Calculated properties

PET-OMAD-S (machine-learned potential) run on Sn₂Si₇Ge in #8 finished: formation energy from the elements = 0.08 eV per atom
PET-OMat-S (machine-learned potential) run on AgPt2Zn in I-4m2 finished: bulk modulus K = 161 GPa